At the ωB97X-D3(BJ) level, the gas-phase abstraction Ru(EtCp)2 + H → Ru(cyclo[C(CH2CH2)CHCHCHCH])(EtCp) + H2 shows a ΔS‡ (298 K, 1 bar, doublet path, vs. separated reactants) of -95.7 J/(mol K) and a ΔZPE‡ (doublet, relative to separated reactants) of -6.5 kJ/mol. According to ωB97X-D3(BJ), the gas-phase reaction MoH2Cp2 + cyclo[OSiH2OSiH2OSiH2OSiH2] → MoH(OSiH2OSiH2OSiH2OSiH3)Cp2 (second reactant: a molecular model of a siloxane ring of four Si; surface modeled: silica) has a ΔS‡(298 K, 1 bar) relative to separated reactants on the singlet surface of -200.6 J/(mol K) and a zero-point energy correction to the activation enthalpy from separated reactants (singlet pathway) of 4.1 kJ/mol. According to ωB97X-D3(BJ), the gas-phase addition MoO2F2 + Si2H6 → MoO(SiH3O)(SiH3)F2 has a ΔS‡(298 K, 1 bar) relative to separated reactants on the singlet surface of -169.1 J/(mol K) and a zero-point energy correction to the activation enthalpy from separated reactants (singlet pathway) of 8.9 kJ/mol. At the ωB97X-D3(BJ) level, the gas-phase abstraction MoOCl3 + CH3 → MoOCl2 + CH3Cl shows a standard entropy of activation at 298 K (p° = 1 bar) on the triplet surface with respect to infinitely separated reactants of -135.4 J/(mol K) and a zero-point component of ΔH‡ for the S = 1 pathway vs. separated reactants of 10.3 kJ/mol. At the ωB97X-D3(BJ) level, the gas-phase ligand exchange Al(CH3CH(CH3)O)(CH3)2 + SiH2Cl2 → Al(CH3CH(CH3)O)(CH3)Cl + SiH2ClCH3 shows a ΔS‡(298 K, 1 bar) relative to separated reactants on the singlet surface of -205.7 J/(mol K) and a zero-point energy correction to the activation enthalpy from separated reactants (singlet pathway) of 7.2 kJ/mol. According to ωB97X-D3(BJ), the SiH(CH3)2 + H2O abstraction channel of the gas-phase SiH2(CH3)2 + OH reaction has a ΔS‡ (298 K, 1 bar, doublet path, vs. separated reactants) of -103.4 J/(mol K) and a ΔZPE‡ (doublet, relative to separated reactants) of 2.7 kJ/mol. According to ωB97X-D3(BJ), the gas-phase addition MoOCl3 + NH3 → Mo(NH2)(OH)Cl3 has a ΔS‡ (298 K, 1 bar, doublet path, vs. separated reactants) of -167.6 J/(mol K) and a ΔZPE‡ (doublet, relative to separated reactants) of -1.9 kJ/mol. At the ωB97X-D3(BJ) level, the gas-phase reaction HfI4 + HOSiH2OSiH2OH → Hf(OSiH2OSiH2OH)I3 + HI (second reactant: a molecular model of a pair of neighbouring silanols; surface modeled: silica) (remark: another of the model's groups binds in the highest saddle, which may lie too low) shows a ΔS‡(298 K, 1 bar) relative to separated reactants on the singlet surface of -204.7 J/(mol K) and a zero-point energy correction to the activation enthalpy from separated reactants (singlet pathway) of -9.4 kJ/mol. At the ωB97X-D3(BJ) level, the gas-phase silylation RhCl(PF3)2 + SiH4 → Rh(SiH3)(PF3)2 + HCl shows a ΔS‡(298 K, 1 bar) relative to separated reactants on the singlet surface of -143.1 J/(mol K) and a zero-point energy correction to the activation enthalpy from separated reactants (singlet pathway) of -3.2 kJ/mol. According to ωB97X-D3(BJ), the gas-phase reaction RuO4 + SiCl(OSiH3)3 → RuO3(OSi(OSiH3)3)Cl (second reactant: a molecular model of a chloride; surface modeled: silica) has a ΔS‡(298 K, 1 bar) relative to separated reactants on the singlet surface of -207.0 J/(mol K) and a zero-point energy correction to the activation enthalpy from separated reactants (singlet pathway) of 4.4 kJ/mol. At the ωB97X-D3(BJ) level, the gas-phase reaction NH3 + Si(OCH3)(OSiH3)3 → CH3OH + Si(NH2)(OSiH3)3 (second reactant: a molecular model of a methoxy group; surface modeled: silica) shows a ΔS‡(298 K, 1 bar) relative to separated reactants on the singlet surface of -198.6 J/(mol K) and a zero-point energy correction to the activation enthalpy from separated reactants (singlet pathway) of 15.2 kJ/mol. At the ωB97X-D3(BJ) level, the gas-phase protolysis IrF6 + (CH3)3CNH2 → Ir((CH3)3CNH)F5 + HF shows a ΔS‡ (298 K, 1 bar, doublet path, vs. separated reactants) of -170.7 J/(mol K) and a ΔZPE‡ (doublet, relative to separated reactants) of -4.9 kJ/mol. According to ωB97X-D3(BJ) (ωB97X-V for some structures), the gas-phase reaction MoOF4 + Si(NH2)4 → Mo(OSi(NH2)3)(NH2)F4 (second reactant: a molecular model of an amino group; surface modeled: silicon nitride) has a ΔS‡(298 K, 1 bar) relative to separated reactants on the singlet surface of -173.0 J/(mol K) and a zero-point energy correction to the activation enthalpy from separated reactants (singlet pathway) of 5.5 kJ/mol. According to ωB97X-D3(BJ), the gas-phase abstraction Ru(CH2CHCHCH2)(PhEt) + CH3 → Ru(cyclo[C(CH2CH2)CHCHCHCHCH])(CH2CHCHCH2) + CH4 (PhEt: ethylbenzene) has a ΔS‡ (298 K, 1 bar, doublet path, vs. separated reactants) of -149.4 J/(mol K) and a ΔZPE‡ (doublet, relative to separated reactants) of -1.7 kJ/mol. At the ωB97X-D3(BJ) level, the gas-phase reaction WCl5 + cyclo[NHSiH2NHSiH2] → W(NHSiH2NHSiH2Cl)Cl4 (second reactant: a molecular model of a silazane ring of two Si; surface modeled: silicon nitride) (remark: a structure keeps a stray imaginary mode) shows a ΔS‡ (298 K, 1 bar, doublet path, vs. separated reactants) of -190.8 J/(mol K) and a ΔZPE‡ (doublet, relative to separated reactants) of 10.2 kJ/mol. At the ωB97X-D3(BJ) level, the MoCl3 + SiH3Cl abstraction channel of the gas-phase MoCl4 + SiH3 reaction shows an activation entropy at 298 K and 1 bar (from separated reactants, quartet path) of -154.4 J/(mol K) and a zero-point contribution to the activation enthalpy (from separated reactants, quartet path) of 12.1 kJ/mol.